Relaxed structures from a DFT study of K on Al's site in InAl3As4 (P-43m)

They can include metastable forms and reference structures, such as a clean host or a free molecule. Learned potentials proposed many of the starting structures, and made any amorphous part.

A periodic cell (Al17As24In6K, atomic moments summing to 1 μB), relaxed in r2SCAN:
48
Lattice="-5.7807 -5.7807 5.7807 -5.7807 5.7807 5.7807 -5.7807 0 -11.5614" pbc="T T T"
As -10.073 -1.646 -7.247
As -7.664 1.076 -6.903
In -5.67 -0.088 -5.758
In -11.473 0.014 -5.843
In -11.457 -5.73 -5.7
Al -8.646 -2.993 -5.708
Al -8.777 2.853 -5.699
As -7.229 -1.551 -4.26
As -13.031 4.275 -4.274
As -10.03 -4.234 -4.173
As -10.106 1.467 -4.181
Al -8.539 0.034 -2.903
Al -2.864 -0.035 -2.896
Al -11.596 2.881 -2.844
K -12.08 -2.551 -2.571
As -9.999 4.248 -1.555
As -7.243 -4.321 -1.512
As -15.826 -1.512 -1.506
As -4.243 -1.518 -1.498
As -13.052 1.461 -1.491
As -7.183 1.542 -1.517
As -9.716 -1.318 -1.307
Al -8.548 -2.924 0.037
In -11.483 0.015 0.018
In -5.747 -0.015 -0.003
Al -8.627 2.886 -0.034
As -13.037 -1.534 1.438
As -10 -4.293 1.488
As -7.238 -1.482 1.545
As -10.018 1.549 1.511
As -4.25 1.487 1.521
As -7.253 4.27 1.48
Al -11.531 -2.886 2.81
Al -14.414 -0.002 2.817
Al -5.843 -2.911 2.933
Al -2.969 -0.136 2.888
Al -8.639 0.031 2.872
Al -11.535 2.874 2.931
Al -5.761 2.905 2.869
As -10.065 -1.497 4.174
As -7.278 -4.342 4.3
As -7.252 1.535 4.256
Al -8.757 -2.949 5.67
In -11.516 -0.026 5.756
Al -8.632 2.898 5.79
As -7.717 -1.12 6.856
As -10.121 1.581 7.266
Al -8.785 0.104 8.672

A periodic cell (Al17As24In6K, charge -1, atomic moments summing to 0.5 μB), relaxed in r2SCAN with forces of up to 0.11 eV/Å left:
48
Lattice="-5.7807 -5.7807 5.7807 -5.7807 5.7807 5.7807 -5.7807 0 -11.5614" pbc="T T T"
As -7.444 1.37 -7.296
As -10.082 -1.599 -7.231
In -5.886 -0.042 -5.854
Al -8.663 -3.02 -5.784
Al -8.74 2.759 -5.84
As -9.983 -4.411 -4.354
As -7.302 -1.562 -4.263
As -10.114 1.441 -4.273
Al -2.907 -0.031 -2.911
Al -8.522 0.125 -2.939
Al -11.571 2.861 -2.909
Al -5.796 -2.871 -2.839
K -11.212 -2.486 -2.464
As -13.063 1.45 -1.578
As -7.305 -4.323 -1.537
As -4.287 -1.507 -1.488
As -7.182 1.604 -1.514
As -10.068 4.254 -1.536
As -9.402 -0.939 -0.913
In -5.785 0 0.012
Al -8.682 2.909 -0.025
Al -8.516 -2.964 0.127
In -11.618 0.083 0.084
As -10.073 -4.341 1.442
As -13.06 -1.615 1.424
As -4.29 1.472 1.503
As -7.289 4.261 1.49
As -7.211 -1.503 1.611
As -10.057 1.569 1.554
Al -11.487 -2.868 2.812
Al -14.443 -0.08 2.79
Al -2.971 -0.097 2.918
Al -8.658 0.031 2.907
Al -5.784 2.866 2.869
Al -5.78 -2.953 2.974
As -10.063 -1.492 4.216
As -7.333 -4.333 4.282
As -7.276 1.519 4.28
As -4.31 4.236 4.251
Al -8.732 -2.9 5.739
In -5.873 -0.091 5.788
In -11.567 -0.027 5.759
Al -8.686 2.87 5.79
In -5.784 5.737 5.783
As -7.453 -1.518 7.195
As -10.113 1.509 7.276
As -7.314 4.241 7.288
Al -8.733 -0.048 8.585

A periodic cell (Al35As48In12K, charge -2), relaxed in r2SCAN:
96
Lattice="5.7807 11.5614 5.7807 5.7807 5.7807 -11.5614 -5.7807 11.5614 -5.7807" pbc="T T T"
Al 0.011 14.493 -14.455
As 4.265 13.1 -13.069
As 1.503 15.891 -13.074
As 2.236 22.341 -12.376
In 0.019 11.598 -11.573
Al 2.879 14.489 -11.584
In -0.084 17.39 -11.612
In 5.754 23.162 -11.559
Al 2.891 8.712 -11.546
In 5.704 11.539 -11.54
Al 3.014 20.273 -11.465
As 4.185 10.077 -10.084
As 1.499 13.132 -10.071
As 4.289 15.847 -10.068
As 1.505 18.857 -10.094
As -1.502 15.856 -10.042
As 4.402 21.613 -9.938
Al 2.855 11.555 -8.753
Al 0.016 8.676 -8.682
Al -2.836 11.595 -8.678
Al 5.795 14.449 -8.682
Al 0.028 14.502 -8.694
Al 2.892 17.355 -8.7
Al 2.908 23.147 -8.684
Al 5.86 20.224 -8.607
K 6.21 9.076 -8.174
As 4.105 7.233 -7.276
As 1.501 10.066 -7.291
As -1.436 13.108 -7.339
As 4.253 13.065 -7.33
As 7.293 15.834 -7.286
As 1.527 15.866 -7.283
As 4.285 18.843 -7.304
As 10.055 18.857 -7.272
As 1.515 21.634 -7.303
As 7.31 21.639 -7.274
As 4.279 24.667 -7.289
Al 2.891 2.91 -5.763
Al 2.838 8.602 -5.785
Al -2.868 8.691 -5.78
In -5.736 11.603 -5.758
In 0.001 11.57 -5.799
Al -2.858 14.397 -5.805
Al 2.897 14.446 -5.795
Al 8.698 14.458 -5.772
In 5.78 17.34 -5.777
In 0.004 17.361 -5.781
Al 2.922 20.248 -5.807
In 0 5.826 -5.74
In 5.766 11.664 -5.719
As -1.443 10.03 -4.276
As 4.267 10.04 -4.318
As -4.143 13.011 -4.349
As 1.504 13.079 -4.279
As 4.261 15.841 -4.276
As -1.507 15.852 -4.29
As 10.059 15.872 -4.277
As 7.285 18.839 -4.282
As 1.545 18.869 -4.302
As 4.299 21.634 -4.296
As 1.49 7.295 -4.198
As 7.268 13.168 -4.189
Al -2.86 11.548 -2.964
Al 0.008 2.898 -2.865
Al -2.885 5.799 -2.888
Al 2.88 5.765 -2.865
Al 0.009 8.675 -2.852
Al 5.795 8.685 -2.919
Al 2.89 11.547 -2.918
Al -0.003 14.472 -2.892
Al 2.892 17.352 -2.889
Al -2.768 17.462 -2.881
Al 0.121 20.334 -2.923
Al 5.743 14.491 -2.829
Al 8.615 17.305 -2.849
As -1.371 19.006 -1.551
As 1.501 4.279 -1.47
As 4.281 7.307 -1.522
As 1.52 10.075 -1.491
As -1.514 13.081 -1.522
As 4.231 13.071 -1.509
As 7.228 15.832 -1.45
As 1.497 15.858 -1.497
As 4.279 18.862 -1.512
As 1.574 21.678 -1.509
Al 2.899 8.674 0.004
In 0.001 11.593 -0.007
In 5.79 11.596 -0.023
Al 2.88 14.467 0.016
As 1.508 7.278 1.489
As 4.308 10.075 1.483
As 1.532 13.056 1.523
As 7.294 13.078 1.515
As 4.28 15.846 1.516
As 1.518 18.875 1.506
Al 2.926 11.552 2.901

A periodic cell (Al35As48In12K, atomic moments summing to 1 μB), relaxed in r2SCAN:
96
Lattice="5.7807 11.5614 5.7807 5.7807 5.7807 -11.5614 -5.7807 11.5614 -5.7807" pbc="T T T"
Al 0.003 14.468 -14.448
As 1.495 15.865 -13.068
As 2.03 22.029 -12.586
Al 2.871 14.485 -11.573
In -0.078 17.399 -11.635
Al 3.019 20.143 -11.44
As 3.754 10.457 -10.523
As 1.432 13.158 -10.079
As 4.288 15.823 -10.06
As -1.525 15.868 -10.074
As 1.494 18.813 -10.055
As 7.291 13.028 -10.031
As 4.337 21.634 -9.997
K 5.79 9.483 -8.67
Al -2.868 11.564 -8.672
Al 2.723 11.648 -8.657
Al 5.781 14.438 -8.669
Al -0.04 14.518 -8.682
Al 2.888 17.315 -8.674
Al 0.01 20.218 -8.668
Al 5.786 20.192 -8.669
Al 2.884 5.762 -8.612
Al 2.894 23.12 -8.645
As 4.182 7.304 -7.316
As 1.502 10.028 -7.272
As 4.27 13.033 -7.305
As -1.474 13.081 -7.331
As 1.516 15.824 -7.279
As 7.276 15.819 -7.28
As 4.264 18.831 -7.297
As 1.503 21.612 -7.282
As 7.231 21.63 -7.339
As 4.263 24.65 -7.286
Al 8.543 20.137 -5.893
Al 2.872 2.895 -5.766
In -0.006 5.794 -5.764
Al 2.868 8.573 -5.777
Al -2.874 8.673 -5.791
In -0.008 11.567 -5.797
Al -2.868 14.358 -5.767
Al 2.882 14.423 -5.772
Al 8.693 14.485 -5.76
In 0.013 17.337 -5.777
In 5.768 17.328 -5.778
Al 2.897 20.223 -5.786
In 5.762 23.136 -5.791
In -5.708 11.61 -5.716
In 5.756 11.624 -5.668
As -1.482 10.049 -4.296
As 4.265 10.014 -4.285
As 1.504 13.045 -4.262
As -1.493 15.818 -4.282
As 4.271 15.814 -4.281
As 10.069 15.866 -4.266
As 1.522 18.844 -4.275
As 7.274 18.815 -4.262
As 4.278 21.616 -4.293
As 1.479 7.272 -4.219
As -4.192 13.075 -4.249
As 7.309 13.121 -4.217
Al 2.876 5.756 -2.881
Al -0.004 8.689 -2.906
Al -2.89 11.546 -2.943
Al 2.883 11.522 -2.886
Al 0.01 14.447 -2.875
Al 2.893 17.326 -2.893
Al -2.717 17.432 -2.89
Al 5.776 20.23 -2.903
Al 0.076 20.288 -2.899
Al 5.76 14.464 -2.849
As -1.543 7.337 -1.551
As 1.515 4.227 -1.482
As 4.275 7.267 -1.511
As 1.505 10.027 -1.486
As -1.498 13.041 -1.518
As 4.254 13.047 -1.515
As 1.507 15.837 -1.493
As 7.25 15.828 -1.478
As 4.274 18.841 -1.521
As -1.413 18.95 -1.487
As 1.536 21.651 -1.494
In 0.024 5.845 -0.109
Al 2.903 8.643 0.006
In 0.013 11.554 0.002
In 5.778 11.564 -0.003
Al 2.888 14.436 0.003
In 0.022 17.355 0.011
As 4.286 10.04 1.499
As 1.524 13.045 1.518
As 7.283 13.056 1.516
As 4.27 15.826 1.503
As 1.516 18.866 1.508
Al 2.902 11.526 2.896
Al 5.77 14.44 2.893
Al 2.886 17.336 2.868
As 4.284 13.034 4.273

A periodic cell (Al35As48In12K, charge +2, atomic moments summing to 1 μB), relaxed in r2SCAN:
96
Lattice="5.7807 11.5614 5.7807 5.7807 5.7807 -11.5614 -5.7807 11.5614 -5.7807" pbc="T T T"
As 4.242 13.083 -13.085
As 1.515 15.825 -13.072
As 1.886 21.93 -12.747
Al 2.896 14.458 -11.546
In 0.062 17.289 -11.499
Al 2.999 20.189 -11.469
As 3.879 10.411 -10.431
As 1.442 13.129 -10.073
As 4.284 15.836 -10.058
As 7.303 13.076 -10.036
As -1.541 15.821 -10.038
As 1.519 18.852 -10.03
As 4.326 21.647 -10.019
Al -2.88 11.573 -8.685
Al -0.005 14.499 -8.656
Al 5.779 14.456 -8.669
Al 2.906 17.328 -8.661
Al 0.003 20.234 -8.656
Al 5.775 20.204 -8.678
Al 2.885 23.114 -8.659
Al 5.783 26.001 -8.672
K 5.652 8.795 -8.612
Al 2.774 11.657 -8.649
As 1.507 10.041 -7.293
As -1.474 13.062 -7.315
As 4.263 13.072 -7.3
As 1.514 15.848 -7.275
As 7.278 15.835 -7.286
As 4.265 18.851 -7.289
As 1.501 21.62 -7.281
As 7.221 21.636 -7.332
As 4.255 24.648 -7.297
As 3.917 6.939 -6.962
Al 8.56 20.187 -5.883
Al -2.884 8.667 -5.781
In 0.023 11.577 -5.784
Al -2.816 14.488 -5.831
Al 2.883 14.452 -5.773
Al 8.662 14.456 -5.79
In 5.763 17.335 -5.793
In 11.517 17.32 -5.817
In 0.011 17.361 -5.784
Al 2.891 20.236 -5.784
In 5.754 23.138 -5.791
Al 2.792 8.687 -5.69
In 5.731 11.612 -5.733
As -3.997 12.828 -4.508
As -1.45 10.024 -4.306
As 4.274 10.04 -4.274
As 1.519 13.06 -4.267
As -1.482 15.842 -4.276
As 4.268 15.838 -4.286
As 10.053 15.825 -4.274
As 7.277 18.842 -4.274
As 1.522 18.853 -4.278
As 4.279 21.621 -4.283
As 1.448 7.256 -4.226
As 7.297 13.088 -4.249
Al 2.889 5.784 -2.879
Al -0.006 8.675 -2.861
Al -2.805 11.49 -2.869
Al 2.876 11.538 -2.882
Al 0.019 14.45 -2.888
Al 5.72 14.423 -2.892
Al 8.559 17.233 -2.917
Al 2.883 17.331 -2.895
Al -2.764 17.433 -2.914
Al 5.765 20.228 -2.896
Al 0.036 20.265 -2.917
As 1.505 4.262 -1.511
As 4.272 7.288 -1.511
As 1.506 10.039 -1.49
As -1.492 13.065 -1.51
As 4.24 13.05 -1.507
As 1.505 15.837 -1.502
As 7.201 15.777 -1.487
As 4.261 18.848 -1.52
As -1.437 18.923 -1.493
As 1.538 21.625 -1.518
In 0.066 5.852 -0.059
Al 2.908 8.672 0.003
In 0.015 11.556 0.006
In 5.773 11.569 -0.01
Al 2.878 14.444 0.001
Al 8.651 14.442 -0.001
In 5.745 17.345 0.001
In 0.021 17.355 -0.003
As 4.284 10.062 1.499
As 1.51 13.059 1.511
As 7.281 13.062 1.508
As 4.262 15.829 1.503
As 1.519 18.859 1.508
Al 2.883 11.54 2.878
Al 5.777 14.451 2.872
Al 2.882 17.329 2.878
As 4.264 13.069 4.248

A periodic cell (Al35As48In12K, charge -1, atomic moments summing to 0.5 μB), relaxed in r2SCAN:
96
Lattice="5.7807 11.5614 5.7807 5.7807 5.7807 -11.5614 -5.7807 11.5614 -5.7807" pbc="T T T"
Al 0 14.46 -14.442
Al 2.93 23.1 -14.379
As 4.251 13.085 -13.068
As 1.535 15.845 -13.089
In -0.002 11.577 -11.561
Al 2.876 14.457 -11.552
Al 2.896 20.286 -11.591
In 5.783 23.132 -11.552
In 0.073 17.273 -11.485
As 3.798 10.548 -10.555
As 4.282 15.832 -10.054
As 4.269 21.624 -10.056
As 7.325 13.063 -10.008
As 1.408 13.169 -10.047
As -1.538 15.826 -10.01
As 7.288 18.83 -10.038
As 1.539 18.868 -10.049
Al 0.022 8.663 -8.664
K 5.014 8.716 -8.682
Al -2.872 11.542 -8.658
Al 2.789 11.677 -8.685
Al 5.777 14.441 -8.664
Al 2.886 17.325 -8.668
Al 8.684 17.327 -8.651
Al -0.003 20.218 -8.672
Al 5.73 20.21 -8.71
Al 2.883 23.12 -8.668
Al 8.662 23.114 -8.666
Al -0.058 14.487 -8.625
As 7.187 21.618 -7.368
As 1.543 10.042 -7.281
As 7.349 10.042 -7.312
As -1.491 13.048 -7.285
As 4.283 13.05 -7.278
As 1.502 15.837 -7.27
As 7.288 15.824 -7.275
As 4.264 18.831 -7.284
As 10.064 18.831 -7.263
As 1.503 21.608 -7.28
As 4.261 24.639 -7.288
As 3.848 6.827 -6.837
Al 8.57 20.235 -5.892
Al 2.88 2.879 -5.76
In -0.008 5.776 -5.76
Al -2.88 8.671 -5.781
In 5.871 11.523 -5.82
In 0.022 11.555 -5.782
Al 2.896 14.437 -5.782
Al 8.685 14.45 -5.761
In 0.007 17.344 -5.761
In 5.79 17.339 -5.772
Al 2.9 20.228 -5.775
Al 2.808 8.639 -5.659
In -5.686 11.605 -5.728
Al -2.866 14.373 -5.731
As -1.483 10.049 -4.293
As 4.298 10.056 -4.29
As 1.52 13.06 -4.264
As 7.277 13.075 -4.257
As -1.488 15.836 -4.269
As 4.27 15.829 -4.278
As 10.076 15.85 -4.28
As 1.524 18.848 -4.264
As 7.316 18.837 -4.262
As 4.296 21.608 -4.274
As 1.419 7.274 -4.171
As -4.224 13.095 -4.225
Al -2.87 11.577 -2.953
Al -0.004 2.881 -2.865
Al 2.872 5.771 -2.858
Al -0.051 8.695 -2.854
Al 2.881 11.518 -2.894
Al 0.001 14.442 -2.884
Al 5.717 14.389 -2.887
Al 8.58 17.208 -2.864
Al 2.896 17.329 -2.879
Al 0.025 20.243 -2.887
As 1.536 4.226 -1.474
As 4.274 7.284 -1.495
As 1.499 10.041 -1.486
As 4.229 13.026 -1.493
As -1.505 13.064 -1.505
As 7.184 15.74 -1.482
As 1.506 15.831 -1.493
As 4.283 18.845 -1.508
As -1.473 18.884 -1.501
As 1.512 21.613 -1.504
In 0.094 5.844 -0.049
Al 2.894 8.662 0.019
In -0.002 11.568 -0.001
In 5.788 11.563 0.008
Al 2.878 14.439 0.018
As 4.285 10.055 1.509
As 7.29 13.055 1.533
As 4.269 15.821 1.521
As 1.513 18.857 1.514

A periodic cell (Al35As48In12K, charge +1, atomic moments summing to 1.6 μB), relaxed in r2SCAN:
96
Lattice="5.7807 11.5614 5.7807 5.7807 5.7807 -11.5614 -5.7807 11.5614 -5.7807" pbc="T T T"
As 1.528 18.933 -15.729
As 4.235 13.073 -13.078
As 1.527 15.827 -13.092
As 1.883 21.873 -12.807
Al 2.886 14.457 -11.553
In 0.079 17.258 -11.497
Al 3.011 20.171 -11.5
As 3.843 10.451 -10.496
As 1.407 13.156 -10.072
As 4.292 15.826 -10.065
As -1.545 15.813 -10.031
As 1.529 18.845 -10.04
As 4.321 21.628 -10.031
Al -2.876 11.552 -8.656
Al 2.748 11.673 -8.679
Al 5.785 14.443 -8.676
Al 2.91 17.315 -8.665
Al 0.005 20.214 -8.66
Al 5.773 20.194 -8.687
Al 2.894 23.099 -8.661
Al 8.659 23.099 -8.681
Al 5.777 26.001 -8.672
Al -0.047 14.484 -8.621
K 5.249 9.034 -8.305
As 1.527 10.027 -7.295
As 4.27 13.047 -7.307
As -1.508 13.06 -7.273
As 1.518 15.833 -7.28
As 7.283 15.82 -7.285
As 4.271 18.837 -7.288
As 1.507 21.603 -7.283
As 7.215 21.621 -7.332
As 4.257 24.635 -7.294
As 3.854 6.835 -6.89
Al 8.574 20.168 -5.9
Al -2.886 8.676 -5.783
In 0.013 11.563 -5.782
Al 2.889 14.436 -5.777
Al 8.691 14.46 -5.786
In 0.028 17.349 -5.774
In 5.781 17.329 -5.787
Al 2.9 20.222 -5.776
In 5.753 23.126 -5.785
Al 2.761 8.642 -5.657
In -5.698 11.643 -5.698
In 5.782 11.604 -5.739
Al -2.893 14.393 -5.728
As 4.287 10.023 -4.297
As -1.496 10.057 -4.292
As 1.522 13.049 -4.268
As -1.467 15.823 -4.295
As 4.275 15.825 -4.287
As 10.083 15.84 -4.291
As 7.3 18.832 -4.266
As 1.525 18.854 -4.263
As 4.283 21.609 -4.272
As 1.414 7.244 -4.181
As 7.314 13.086 -4.248
Al 2.881 5.761 -2.863
Al -0.051 8.693 -2.861
Al 2.881 11.518 -2.893
Al -2.892 11.58 -2.941
Al 0.022 14.448 -2.883
Al 5.717 14.4 -2.889
Al 8.562 17.187 -2.922
Al 2.895 17.327 -2.892
Al -2.747 17.404 -2.928
Al 5.777 20.213 -2.893
Al 0.052 20.274 -2.885
As 1.524 4.226 -1.489
As 4.279 7.27 -1.509
As 1.508 10.022 -1.499
As -1.477 13.039 -1.523
As 4.238 13.026 -1.506
As 1.518 15.831 -1.498
As 7.188 15.753 -1.483
As 4.267 18.845 -1.512
As -1.44 18.907 -1.499
As 1.516 21.651 -1.476
In 0.086 5.838 -0.074
Al 2.915 8.662 0.001
In 0.026 11.551 -0.001
In 5.784 11.557 -0.004
Al 2.881 14.43 0.007
Al 8.647 14.424 0.008
In 0.024 17.348 -0.002
In 5.743 17.331 0.008
As 1.534 7.283 1.522
As 4.295 10.047 1.503
As 1.522 13.04 1.522
As 7.285 13.043 1.523
As 4.266 15.812 1.512
As 1.521 18.852 1.51
Al 2.907 11.529 2.897
Al 5.774 14.434 2.896
As 4.292 13.033 4.279

A periodic cell (Al35As48In12K, charge -2), relaxed in r2SCAN:
96
Lattice="5.7807 11.5614 5.7807 5.7807 5.7807 -11.5614 -5.7807 11.5614 -5.7807" pbc="T T T"
Al -0.004 14.47 -14.443
As 1.517 15.871 -13.089
As 4.205 13.057 -13.014
Al 2.868 8.722 -11.566
In 0.009 11.576 -11.559
Al 2.946 20.311 -11.57
In 5.779 23.137 -11.557
In 5.755 11.546 -11.539
Al 2.849 14.467 -11.545
In 0.006 17.271 -11.485
As 4.17 10.125 -10.142
As 4.285 15.838 -10.066
As 1.528 18.878 -10.087
As 1.463 13.112 -10.038
As -1.503 15.771 -9.966
As 7.297 18.834 -10.027
As 4.314 21.626 -10.014
As 7.289 24.637 -10.043
Al 0.015 8.652 -8.662
Al -2.867 11.547 -8.661
Al 2.867 11.56 -8.748
Al 5.782 14.43 -8.677
Al 2.885 17.338 -8.696
Al 5.779 20.22 -8.659
Al 2.896 23.132 -8.663
Al 8.655 23.108 -8.66
Al -0.012 14.423 -8.616
Al 8.696 17.334 -8.641
K 5.364 8.332 -8.144
As 1.521 10.043 -7.287
As 7.477 10.155 -7.263
As -1.475 13.031 -7.276
As 4.273 13.035 -7.312
As 1.519 15.837 -7.29
As 7.285 15.822 -7.285
As 4.262 18.832 -7.292
As 10.056 18.85 -7.254
As 1.505 21.615 -7.289
As 7.248 21.609 -7.305
As 4.268 24.649 -7.274
As 3.558 6.6 -6.616
Al 2.873 2.902 -5.76
In 0.03 5.773 -5.754
Al -2.876 8.662 -5.775
In 0.009 11.52 -5.771
In 5.872 11.553 -5.838
Al -2.86 14.405 -5.774
Al 2.902 14.424 -5.807
Al 8.688 14.46 -5.764
In 0.017 17.348 -5.79
In 5.783 17.335 -5.776
Al 2.901 20.23 -5.781
Al 2.765 8.632 -5.667
In -5.698 11.615 -5.743
As -1.481 10.017 -4.261
As 4.297 10.056 -4.323
As -4.182 13.086 -4.29
As 1.514 13.055 -4.284
As 7.282 13.079 -4.258
As -1.476 15.848 -4.289
As 4.261 15.814 -4.29
As 10.071 15.862 -4.281
As 1.53 18.842 -4.274
As 7.292 18.832 -4.273
As 4.295 21.61 -4.28
As 1.387 7.299 -4.121
Al -2.87 11.577 -2.971
Al -0.003 2.883 -2.861
Al 2.867 5.759 -2.876
Al 5.778 8.668 -2.912
Al 2.865 11.501 -2.915
Al 0.004 14.445 -2.899
Al 5.687 14.357 -2.89
Al 8.555 17.22 -2.87
Al 2.903 17.324 -2.882
Al -2.809 17.386 -2.864
Al 0.051 20.262 -2.895
Al -0.091 8.658 -2.784
As 1.506 4.26 -1.472
As 4.275 7.287 -1.519
As 1.487 10.04 -1.484
As 4.2 12.998 -1.499
As -1.503 13.07 -1.517
As 7.148 15.703 -1.513
As 1.503 15.832 -1.497
As 4.286 18.831 -1.497
As -1.446 18.919 -1.51
As 1.528 21.62 -1.499
Al 2.891 8.658 0.006
In 0.003 11.585 -0.002
In 5.785 11.563 0.006
Al 2.88 14.44 0.018
As 1.522 7.276 1.508
As 4.283 10.051 1.507
As 7.289 13.055 1.529
As 4.269 15.826 1.518

A periodic cell (Al17As24In6K, charge -2), relaxed in r2SCAN with forces of up to 0.12 eV/Å left:
48
Lattice="-5.7807 -5.7807 5.7807 -5.7807 5.7807 5.7807 -5.7807 0 -11.5614" pbc="T T T"
As -7.389 1.449 -7.305
As -10.069 -1.552 -7.198
In -5.849 0.012 -5.853
Al -8.73 2.797 -5.837
Al -8.637 -2.982 -5.74
As -9.965 -4.362 -4.292
As -7.278 -1.492 -4.267
As -10.099 1.473 -4.261
K -11.564 -2.232 -2.951
Al -5.797 -2.835 -2.85
Al -2.904 0.001 -2.894
Al -8.576 0.079 -2.858
Al -11.577 2.884 -2.903
As -7.279 -4.288 -1.518
As -4.298 -1.465 -1.472
As -13.053 1.478 -1.54
As -7.202 1.622 -1.536
As -10.065 4.276 -1.536
As -9.597 -1.151 -1.116
In -17.308 0.001 0.041
In -11.537 0.032 0.036
In -5.85 0.015 0.015
Al -8.684 2.913 -0.031
Al -8.579 -2.904 0.072
As -13.085 -1.558 1.408
As -10.053 -4.315 1.459
As -1.529 -1.498 1.519
As -4.316 1.492 1.511
As -10.086 1.599 1.538
As -7.296 4.324 1.453
As -7.266 -1.487 1.609
Al -11.545 -2.854 2.766
Al -14.416 -0.047 2.826
Al -5.803 2.948 2.831
Al -2.95 -0.038 2.948
Al -8.692 0.06 2.881
Al -5.829 -2.842 2.999
As -10.111 -1.494 4.153
As -7.301 1.605 4.218
As -4.311 4.278 4.246
As -7.317 -4.305 4.31
Al -8.8 -2.906 5.697
In -11.518 0.017 5.747
In -5.848 0.044 5.717
Al -8.693 2.914 5.801
As -7.805 -1.123 6.857
As -10.172 1.622 7.31
Al -8.796 0.08 8.631

A periodic cell (Al35As48In12K, charge -2), relaxed in r2SCAN:
96
Lattice="5.7807 11.5614 5.7807 5.7807 5.7807 -11.5614 -5.7807 11.5614 -5.7807" pbc="T T T"
Al 0.002 14.473 -14.446
As 1.497 15.871 -13.069
As 1.932 21.959 -12.702
In 0.034 11.578 -11.572
Al 2.866 14.472 -11.572
In -0.066 17.389 -11.608
In 5.753 23.136 -11.55
Al 2.964 20.232 -11.493
As 3.826 10.417 -10.436
As 1.432 13.174 -10.051
As 4.281 15.827 -10.06
As -1.544 15.882 -10.056
As 1.5 18.832 -10.066
As 7.29 13.034 -10.038
As 7.295 18.821 -10.043
As 4.321 21.608 -9.992
Al 0.01 8.67 -8.676
K 5.777 9.211 -8.692
Al -2.852 11.576 -8.678
Al 2.783 11.624 -8.707
Al 5.78 14.432 -8.668
Al -0.036 14.536 -8.693
Al 2.879 17.325 -8.682
Al 0 20.221 -8.684
Al 5.782 20.214 -8.672
Al 2.894 23.126 -8.662
Al 8.661 23.12 -8.671
As 4.129 7.228 -7.262
As 1.503 10.053 -7.28
As 4.269 13.039 -7.294
As -1.467 13.103 -7.337
As 1.507 15.842 -7.272
As 7.282 15.823 -7.278
As 4.266 18.828 -7.301
As 10.055 18.83 -7.27
As 1.498 21.614 -7.287
As 7.236 21.603 -7.347
As 4.271 24.646 -7.281
Al 2.881 2.897 -5.764
In -0.001 5.805 -5.751
Al 2.854 8.593 -5.775
Al -2.882 8.676 -5.786
In -0.008 11.576 -5.811
Al -2.862 14.376 -5.771
Al 2.89 14.426 -5.785
Al 8.695 14.471 -5.756
In 0.004 17.345 -5.765
In 5.77 17.334 -5.772
Al 2.911 20.234 -5.794
Al 8.593 20.228 -5.839
In -5.72 11.592 -5.742
In 5.815 11.602 -5.722
As -1.463 10.042 -4.304
As 4.271 10.031 -4.303
As -4.138 12.993 -4.304
As 1.505 13.054 -4.27
As -1.5 15.835 -4.272
As 4.258 15.823 -4.274
As 10.063 15.87 -4.262
As 7.279 18.829 -4.273
As 1.534 18.856 -4.282
As 4.297 21.624 -4.293
As 1.476 7.292 -4.209
As 7.289 13.132 -4.209
Al -0.006 2.885 -2.863
Al 2.855 5.767 -2.861
Al -0.009 8.693 -2.891
Al -2.854 11.53 -2.935
Al 2.893 11.528 -2.903
Al -0.002 14.446 -2.883
Al 2.887 17.332 -2.882
Al 0.08 20.293 -2.901
Al 5.751 14.458 -2.849
Al 8.625 17.308 -2.834
Al -2.777 17.408 -2.838
As -1.534 7.35 -1.554
As 1.501 4.251 -1.461
As 4.272 7.281 -1.504
As 1.516 10.045 -1.494
As -1.503 13.057 -1.505
As 4.238 13.057 -1.504
As 1.494 15.838 -1.489
As 7.228 15.811 -1.467
As 4.273 18.847 -1.512
As -1.414 18.964 -1.515
As 1.549 21.653 -1.514
In -0.041 5.831 -0.055
Al 2.887 8.647 0.015
In 0.005 11.558 -0.005
In 5.779 11.575 -0.004
Al 2.878 14.448 0.02
As 4.288 10.05 1.495
As 7.284 13.069 1.52
As 4.278 15.834 1.514
As 1.507 18.861 1.505
Al 2.909 11.539 2.904

A periodic cell (Al17As24In6K, charge -2), relaxed in r2SCAN with forces of up to 0.19 eV/Å left:
48
Lattice="-5.7807 -5.7807 5.7807 -5.7807 5.7807 5.7807 -5.7807 0 -11.5614" pbc="T T T"
As -7.267 -1.489 -10.059
Al -8.702 -0.039 -8.636
As -7.401 1.385 -7.253
As -10.032 -1.564 -7.231
Al -8.567 -2.989 -5.828
In -5.814 -0.023 -5.815
Al -8.68 2.802 -5.838
As -9.818 -4.489 -4.468
As -7.263 -1.529 -4.257
As -10.045 1.491 -4.281
Al -2.87 0.001 -2.903
Al -8.54 0.1 -2.878
Al -11.512 2.892 -2.935
Al -5.769 -2.847 -2.847
K -11.238 -2.636 -2.78
As -12.989 1.493 -1.612
As -7.275 -4.281 -1.526
As -4.262 -1.469 -1.478
As -7.155 1.628 -1.541
As -10.02 4.292 -1.542
As -9.526 -1.049 -1.067
In -5.801 0.015 0.009
In -11.54 0.06 0.019
Al -8.651 2.911 -0.031
Al -8.545 -2.862 0.071
As -12.99 -1.598 1.416
As -10.007 -4.308 1.453
As -4.258 1.49 1.48
As -10.06 1.598 1.537
As -7.26 4.291 1.478
As -7.203 -1.496 1.614
Al -11.458 -2.86 2.807
Al -14.34 -0.082 2.798
Al -5.751 2.891 2.837
Al -8.643 0.069 2.872
Al -5.765 -2.886 2.977
As -10.035 -1.459 4.195
As -7.255 1.569 4.249
As -7.287 -4.302 4.291
Al -8.709 -2.856 5.723
In -11.531 0.012 5.749
In -5.726 5.714 5.722
In -5.802 -0.006 5.759
Al -8.653 2.913 5.789
As -7.482 -1.387 7.118
As -10.103 1.572 7.28
Al -8.701 0.032 8.573
As -10.023 -1.542 9.973
